| Crystal | Space group | Case | Functional | Remark | Electron effective mass m* [m_0] | measured |
|---|---|---|---|---|---|---|
| SnGeSi4N8 | #6 | -2.4% uniaxial deformation along [100] | GFN1-xTB (tight binding) | - | 1.56 | - |
| 2H-CuScO2 | #194 | (0001) biaxial strain, ε_∥ = -3%, ε_⊥ = 0 | GGA-PBEsol | - | 1.00 | - |
| RbBr2I | #123 | - | TPSS | doubtful | 0.16 | - |
| M'-YTaO4 | - | under 15 GPa pressure | MS2 | - | 1.78 | - |
| GeSi2O6 | #5 | biaxial ε_∥ = -1%, (001) plane | PBE+D3(BJ) | - | 0.64 | - |
| 3C-SiC | - | -1.5% uniaxial deformation along [001] | SCAN | doubtful: the result may have an error that comes from the set-up or the analysis | 0.29 | unstrained SiC (zincblende, F-43m): electron mass 0.31 m_e |
| Cs2SnICl5 | I4mm | +3% biaxial strain in the (100) plane, other dimensions held | GGA-PBE | - | 0.63 | - |
| Hf2ZrS2Se4 | - | 2D slab, +2.25% in-plane uniaxial strain perpendicular to the shortest lattice vector | GGA-PBEsol | doubtful | 0.36 | - |
| Sc2GaN3 | P-3m1 | +2.4% biaxial strain in the (0001) plane | rev-vdW-DF2 | - | 0.42 | - |
| GeSn2N4 | #6 | under 4 GPa pressure | GGA-PBE | - | 0.17 | - |
| Al4B4N7As | #25 | - | LDA | doubtful | 1.35 | - |
| cubic CsCdBr3 | - | using the CsGeBr3 cell parameters | GGA-PBEsol | - | 0.14 | - |
| SrNiSi2O6 | #15 | - | GGA-PBEsol | doubtful | 2.67 | - |
| SnSi4Ge5 | #119 | +2% uniaxial deformation along [001] | GGA-PBEsol | doubtful: the gap is so narrow that the bands may be inverted | 0.26 | - |
| Zn4InGaO7 | #194 | biaxial ε_∥ = -2.4%, (0001) plane | GGA-PBE | - | 0.17 | - |
| TiSiC2 | #156 | (0001) biaxial strain, ε_∥ = +3%, ε_⊥ = 0 | GGA-PBEsol | doubtful | 0.84 | - |
| Al6P5As | #8 | using the Ga6P5As cell parameters | optB88-vdW | doubtful | 0.34 | - |
| α-quartz SiO2 | P3221 | at 3 GPa | LDA | - | 0.48 | SiO2 (amorphous): electron mass 0.5 m_e (film, tunnelling effective mass, thermally grown thin oxide, Fowler-Nordheim tunnelling) |
| 1T-SnSSe | - | [11-20] axis strained by +3.6%, remaining dimensions unchanged | PBE+D3(BJ) | - | 0.34 | - |
| wurtzite AlN | P63mc | +0.8% uniaxial strain along [0001] | revPBE | - | 0.29 | - |
| BaPbZr2O6 | Cm | - | LDA | - | 0.67 | - |
| Pb2TiSiO6 | #123 | - | GGA-PBEsol | doubtful | 0.60 | - |
| ZrSi3O8 | C2/m | - | vdW-DF-C09 | - | 1.19 | - |
| Ge2Sb2S2Te3 | #8 | - | GGA-PBE | - | 0.13 | - |
| Rb2SiF6 | #225 | - | MS2 | - | 0.54 | - |
| AlGaMgO4 | #160 | (11-20) biaxial strain, ε_∥ = +2.4%, ε_⊥ = 0 | GGA-PBEsol | - | 0.29 | - |
| WMo3O12 | #6 | biaxial ε_∥ = +0.5%, (001) plane | rVV10 | - | 1.02 | - |
| AuSbF4 | Cmmm | - | optB88-vdW | - | 0.69 | - |
| GeSi2N4 | Pm | -0.5% biaxial strain in the (100) plane | GGA-PBEsol | - | 0.40 | - |
| SnGe3Se4 | #6 | - | GLLB-SC | - | 0.24 | - |
| ZrSnS2Se2 | #156 | - | PBE+D3(BJ) | - | 0.51 | - |
| Cs2TaNbO6 | Pmm2 | -2.4% biaxial strain in the (001) plane | r²SCAN | doubtful | 0.56 | - |